| formula | symmetry | experimental value | functional | formation energy [eV/atom] |
|---|---|---|---|---|
| CoIrTi2 | Fm-3m | - | r²SCAN | -0.7 |
| Cu8Ni4Sc | I4/mmm | - | r²SCAN | -0.1 |
| ZnNiCr4O8 | Cm | - | r2SCAN+U | -2.1 |
| Ag2CaIn2 | C2/m | - | r²SCAN | -0.3 |
| CdGa4MnS8 | P-4 | - | r²SCAN | -0.9 |
| LaAg5Te4 | Immm | - | r2SCAN+rVV10 | -0.5 |
| FeGe3Pt4Y2 | P-4m2 | - | r²SCAN | -0.9 |
| As3IrNi4Y2 | P-4m2 | - | r²SCAN | -0.7 |
| Ga2Ti4Zn5 | P2/m | - | r²SCAN | -0.3 |
| B2Ca3N4 | Cmce | B2Ca3N4 (phase not stated): formation enthalpy -1062.1 kJ/mol (298 K, oxide melt solution calorimetry) | r²SCAN | -1.4 |
| IrLa8Sn2 | C2/m | - | r²SCAN | -0.6 |
| CsLiB2Br8 | R-3 | - | r2SCAN+rVV10 | -1.0 |
| Ba3Ge5 | Cmcm | - | r²SCAN | -0.6 |
| BiLa3Pt | Pnma | - | r2SCAN+rVV10 | -1.0 |
| B6Ir8Y3 | Fmmm | - | r²SCAN | -0.8 |
| CGeZr3 | Cmcm | - | r²SCAN | -0.9 |